Calculated properties

[RPBE] CeNiSi in I41md, (112) surface (remark: on the Ni side of (112), nearest to Ni and Si): barrier to splitting gaseous N2 in RPBE = 0.68 eV, transition-state energy for splitting N2 in RPBE = 0.68 eV, energy of N2's fragments side by side in RPBE = -1.65 eV
[RPBE] LaNiGa in Pnma, (101) surface (remark: on (101), nearest to Ni): barrier to splitting gaseous N2 in RPBE = 0.41 eV, barrier to splitting adsorbed N2 in RPBE = 0.83 eV, transition-state energy for splitting N2 in RPBE = 0.41 eV, energy of N2's fragments side by side in RPBE = -1.14 eV
[RPBE] Y₂Ir₂Al in C2/c, (111̄) surface: barrier to splitting gaseous N2 in RPBE = 0.42 eV, barrier to splitting adsorbed N2 in RPBE = 1.08 eV, transition-state energy for splitting N2 in RPBE = 0.42 eV, adsorption energy of whole N2 in RPBE = -0.66 eV, energy of N2's fragments side by side in RPBE = -0.09 eV
[RPBE] Y₂Ru₂Al in C2/c, (111̄) surface (remark: on (11−1), nearest to Ru): barrier to splitting gaseous N2 in RPBE = 0.09 eV, barrier to splitting adsorbed N2 in RPBE = 1.26 eV, transition-state energy for splitting N2 in RPBE = 0.09 eV, energy of N2's fragments side by side in RPBE = -1.36 eV
[RPBE] SmNi2Si2 in I4/mmm, (103) surface: barrier to splitting gaseous N2 in RPBE = 1.32 eV, barrier to splitting adsorbed N2 in RPBE = 1.61 eV, transition-state energy for splitting N2 in RPBE = 1.32 eV, adsorption energy of whole N2 in RPBE = -0.29 eV, energy of N2's fragments side by side in RPBE = -0.24 eV
[RPBE] CsCl-type TiOs, (110) surface (remark: on (110), nearest to Os): barrier to splitting gaseous N2 in RPBE = 0.20 eV, barrier to splitting adsorbed N2 in RPBE = 0.74 eV
[RPBE] La2Pd2In in P4/mbm, (201) surface: barrier to splitting gaseous N2 in RPBE = 0.94 eV, energy of N2's fragments side by side in RPBE = -0.59 eV, transition-state energy for splitting N2 in RPBE = 0.94 eV
[RPBE] TiMoRu₂As₂ in P2₁/m, (010) surface (remark: on (010), nearest to Ti): barrier to splitting gaseous N2 in RPBE = 0.06 eV
[RPBE] ThIrSn in P6̄2m, (112̄1) surface: barrier to splitting gaseous N2 in RPBE = 1.16 eV, transition-state energy for splitting N2 in RPBE = 1.16 eV
[RPBE] ThTcRuP₂ in I4̄m2, (001) surface (remark: on the Th side of (001), with the saddle 0.11 eV below the gas): barrier to splitting gaseous N2 in RPBE = 0.00 eV
[RPBE] V₃SiN in Cmcm, (130) surface (remark: on (130), nearest to Si and V): barrier to splitting gaseous N2 in RPBE = 0.60 eV, barrier to splitting adsorbed N2 in RPBE = 0.86 eV, transition-state energy for splitting N2 in RPBE = 0.60 eV, energy of N2's fragments side by side in RPBE = -1.22 eV